DFT results

Crystal & Space group & System & Method & Remark & Result \\
\hline
diamond cubic silicon & - & Bi_{Si}-C_{Si} complex, total magnetic moment 1 μB for q = 0 and 0 μB for q = -1 & DFT-HSE06 & such energies were too low in their lab check & vertical excitation energy from the defect level to the CBM, initial charge state -1 0.28 eV; photon energy of vertical emission on hole capture at charge -1, if radiative 0.86 eV \\
beta-gallium(III) oxide & C2/m, no. 12 & Zr_{Ga}-V_{O} complex, with the Ga site 6-coordinated by O (⟨d⟩ = 2.00 Å) and the O site 3-coordinated by Ga (⟨d⟩ = 1.87 Å), net spin moment 0 μ_B at q = +1, 1 μ_B at q = 0 & DFT-HSE06 & the pair isn't bound at some charges; such energies were too low in their lab check & vertical excitation energy from the defect level to the CBM, initial charge state 0 1.32 eV \\
monoclinic ZrO2 & P21/c & Pt on Zr's site, net spin 2 μB at charge +2 and 1 μB at charge +1 & DD-r²SCAN & the same atoms are lower as another defect; the host also self-traps holes; such values missed their lab check & vertical valence-band-to-defect transition energy, initial charge +2 1.46 eV \\
zinc blende gallium(III) arsenide & - & B_{Ga}-V_{As} complex, spin magnetic moments of 1 and 0 μB in charge states 0 and -1, respectively, metastable in charge state 0 & DFT-r2SCAN & the same atoms are lower as another defect; a lower electronic state was found; the pair isn't bound at some charges; such energies were too low in their lab check & vertical excitation energy from the defect level to the CBM, initial charge state -1 0.59 eV; photon energy of vertical emission on hole capture at charge -1, if radiative 0.37 eV \\